First-principles data

Calculations on Ti at the Σ3 (110) twist grain boundary in bcc Mo (most stable site, one solute atom per 0.84 nm²) with r²SCAN yield a d_min(Ti-Mo) at the Ti solute of 2.73 angstrom, a QTAIM charge of the Ti solute of 1.21 e and a Voronoi volume of the Ti solute of 15.6 Å³.